Simulation summary

crystal & symmetry & theory & remark & result & expt. \\
\hline
ScN & Cmcm & PBE & - & formation energy -1.6 eV/atom & ScN (Fm-3m): formation enthalpy -285 kJ/mol, or -1.48 eV/atom (298 K) \\
BaLaCuNiO5 & P4/mmm & r2SCAN & - & largest atomic moment 0.88 μB; magnetisation 0.06 T; size of the spin polarisation at Fermi level 33 %; lead of parallel spins over the best other order 64 meV per magnetic atom & - \\
HoScS3 & R32 & PBEsol & - & density 4.54 g/cm³ & - \\
AuCl & P42/ncm & r2SCAN+D4 & - & density 7.75 g/cm³; energy above competing phases 10 meV/atom & AuCl (I41/amd): density 7.8 g/cm³ (293 K, pycnometry) \\
NaPt2In & Fm-3m & r2SCAN & - & net magnetic moment 0.0 μB/atom & - \\
SrZnI4 & I41/a & HSEsol & - & computed band gap 3.4 eV & - \\
SrBeGe & P-6m2 & r2SCAN & - & bulk modulus 57 GPa & - \\
TaVRu2 & Fm-3m & r2SCAN & - & density 12.15 g/cm³; energy above competing phases 45 meV/atom; cohesive energy 6.65 eV/atom; states at Fermi level 0.22 per eV per atom & - \\
Mg2Fe3Ge & R-3m & PBE & - & net magnetic moment 0.0 μB/atom & - \\
La3DyFe4O12 & Pm & r2SCAN+U & 4f moments left out & net magnetic moment 0.0 μB/atom & - \\
Ruddlesden-Popper K3Mn2F7 & - & r2SCAN+U & - & formation energy -3.0 eV/atom & - \\
Mg7Bi & P-6m2 & r2SCAN+rVV10 & - & volume 23 Å³/atom & - \\